* a free-standing (011) film of 8 cation layers cut from monoclinic (P21/c) HfO2, at +1.5% biaxial strain, bare: r²SCAN+rVV10 (remark: this method missed its lab check) deviation of the cation interplanar spacing d_1,2 from its bulk value (planes indexed from the surface, averaged over the two film surfaces) -19.7 %, deviation of the cation interplanar spacing d_2,3 from its bulk value (planes indexed from the surface, averaged over the two film surfaces) 7.3 %, deviation of the cation interplanar spacing d_3,4 from its bulk value (planes indexed from the surface, averaged over the two film surfaces) -4.0 %, deviation of the cation interplanar spacing d_4,5 from its bulk value (planes indexed from the surface, averaged over the two film surfaces) 2.2 %
* vacuum-separated ZrO2 (-101) slab containing 12 cation layers and constructed from the monoclinic structure (space group P21/c), adsorbate-free: r²SCAN+rVV10 (remark: this method missed its lab check) deviation of the cation interplanar spacing d_1,2 from its bulk value (planes indexed from the surface, averaged over the two film surfaces) -12.3 %, deviation of the cation interplanar spacing d_2,3 from its bulk value (planes indexed from the surface, averaged over the two film surfaces) -6.0 %, deviation of the cation interplanar spacing d_3,4 from its bulk value (planes indexed from the surface, averaged over the two film surfaces) 1.8 %, deviation of the cation interplanar spacing d_4,5 from its bulk value (planes indexed from the surface, averaged over the two film surfaces) -1.8 %, deviation of the cation interplanar spacing d_5,6 from its bulk value (planes indexed from the surface, averaged over the two film surfaces) -0.5 %, deviation of the cation interplanar spacing d_6,7 from its bulk value (planes indexed from the surface, averaged over the two film surfaces) 0.1 %
* Pbcn Hf0.5Zr0.5O2 (010) slab in vacuum (5 cation layers), pristine surface, alternating planes of hafnium and zirconium, indexed using lattice parameters 4.9, 5.7 and 5.2 Å: r²SCAN+rVV10 (remark: this method missed its lab check) interlayer relaxation between cation layers 1 and 2 relative to the bulk (numbered from the surface with the higher vacuum level) -1.8 %, interlayer relaxation between cation layers 2 and 3 relative to the bulk (numbered from the surface with the higher vacuum level) -0.5 %, interlayer relaxation between cation layers 3 and 4 relative to the bulk (numbered from the surface with the higher vacuum level) -0.5 %, interlayer relaxation between cation layers 4 and 5 relative to the bulk (numbered from the surface with the higher vacuum level) -2.6 %